DFT results

formula; system; method; remark; result
otherwise clean Si0.75Ge0.25(001)-2×1, strained to the lattice of Si (−1.0%); reaction H* + H* → H2(g) (recombinative desorption) at the two atoms of one dimer (Si-H and Ge-H), 2.36 nm² cell; transition-state theory on rev-vdW-DF2//r²SCAN+rVV10; "r2SCAN+rVV10 missed its lab check on barriers; a higher saddle may lie on the way; one random arrangement of the alloy; other bonds change too; the surface rearranged as it relaxed"; "log10 of the rate constant of crossing the barrier in s⁻¹ (400 °C) 0.6; log10 of the rate constant of crossing the barrier in s⁻¹ (600 °C) 3.6; log10 of the rate constant of crossing the barrier in s⁻¹ (800 °C) 5.4; log10 of the rate constant of crossing the barrier in s⁻¹ (1000 °C) 6.7"
SiO2(101) surface (α-cristobalite) bearing 4.9 OH/nm² as single silanols; "reaction O-SiPh(OMe)2* + H2O → O-Si(OH)(OMe)2* + C6H6 (co-reactant's ligand exchange; following O-H* + SiPh(OMe)3 → O-SiPh(OMe)2* + MeOH; the grafted Si is bonded to one O of the surface), 1.63 nm² cell"; transition-state theory on ωB97M-V//r²SCAN+rVV10; r2SCAN+rVV10 missed its lab check on barriers; "log10 of the rate constant of crossing the barrier in s⁻¹ (from the adsorbed state, 300 °C) -6.6; log10 of the rate constant of crossing the barrier in s⁻¹ (from the adsorbed state, 400 °C) -3.7"